{"formula": "KDyP2O7·2H2O", "sg": "P21/c", "xc": "r²SCAN", "ΔE_f [eV/atom]": -2.25}
{"formula": "Pu2C3-type diyttrium tricarbide", "xc": "r²SCAN", "ΔE_f [eV/atom]": -0.39}
{"formula": "PaAgO3", "sg": "Pnma", "xc": "r²SCAN", "ΔE_f [eV/atom]": -2.72}
{"formula": "BeAl2O4", "sg": "Imma", "observed": "BeAl2O4 (Pnma): formation enthalpy = -549.4 kcal/mol (298 K)", "xc": "r²SCAN", "ΔE_f [eV/atom]": -3.16}
{"formula": "Al3La6LiSe14", "sg": "P3", "xc": "r²SCAN", "ΔE_f [eV/atom]": -1.91}
{"formula": "LaAu2Al2", "sg": "P4/nmm", "xc": "r²SCAN", "ΔE_f [eV/atom]": -0.83}
{"formula": "AcSiSe3", "sg": "P21/c", "xc": "r²SCAN+rVV10", "ΔE_f [eV/atom]": -1.51}
{"formula": "MoGa2O6", "sg": "Pbcn", "xc": "r²SCAN", "ΔE_f [eV/atom]": -2.03}
{"formula": "Heusler SnHfPd2", "sg": "Fm-3m", "xc": "GGA-PBEsol", "ΔE_f [eV/atom]": -0.73}
{"formula": "Ti3BN", "sg": "P21/m", "xc": "r²SCAN", "ΔE_f [eV/atom]": -1.22}
{"formula": "RuSc6Te2", "sg": "P-62m", "xc": "LDA", "ΔE_f [eV/atom]": -0.79}
{"formula": "RuTeS", "sg": "P21/c", "xc": "r²SCAN+rVV10", "ΔE_f [eV/atom]": -0.49}
{"formula": "Al4KO2N3", "sg": "P-4m2", "xc": "r²SCAN+rVV10", "ΔE_f [eV/atom]": -2.06}
{"formula": "lanthanum(II) bromide (LaBr2)", "sg": "P-3m1", "xc": "r²SCAN+rVV10", "ΔE_f [eV/atom]": -2.03}
{"formula": "AlInO3", "sg": "P63/mmc", "xc": "r²SCAN", "ΔE_f [eV/atom]": -2.55}
{"formula": "Cm2MoO6", "sg": "P2/c", "xc": "r²SCAN+U", "ΔE_f [eV/atom]": -2.98}
{"formula": "BaCr10O15", "sg": "Cmce", "xc": "r²SCAN+U", "ΔE_f [eV/atom]": -2.34}
{"formula": "Ti5CN4", "sg": "R-3m", "xc": "r²SCAN", "ΔE_f [eV/atom]": -1.76}
{"formula": "RaPb2TeSe2", "sg": "P-3m1", "xc": "r²SCAN", "ΔE_f [eV/atom]": -1.12}
{"formula": "In3Ir", "sg": "P42/mnm", "xc": "r²SCAN", "ΔE_f [eV/atom]": -0.27}
{"formula": "HgZn2S3", "sg": "Fdd2", "xc": "HSE", "ΔE_f [eV/atom]": -0.72}
{"formula": "Nd15Bi2O64As15", "sg": "P1", "xc": "r²SCAN", "ΔE_f [eV/atom]": -2.45}
{"formula": "InAs3O9", "sg": "Cc", "xc": "r²SCAN", "ΔE_f [eV/atom]": -1.37}
{"formula": "Co4Mn2TiSb3", "sg": "I-4m2", "xc": "r²SCAN", "ΔE_f [eV/atom]": -0.28}